Calculated properties

AlGaMg6 in P4/mmm, Ge-for-Al substitution, 1 in 4 | DFT-r2SCAN | DOS within ~0.4 eV of EF: 0.378 states/eV per atom
CuCo2Ta in P4/mmm, neutral Co vacancy defect, 32-atom cell | DFT-HSE06 | DOS within ~0.4 eV of EF: 0.287 states/eV per atom
L10 VIr in P4/mmm, Al substituting for Ir, 1 in 16 | DFT-r2SCAN | DOS within ~0.4 eV of EF: 0.888 states/eV per atom
HfZr2TaN4 in P-6m2, neutral Hf-on-Ta antisite, 32-atom cell | r²SCAN+SOC | DOS within ~0.4 eV of EF: 0.304 states/eV per atom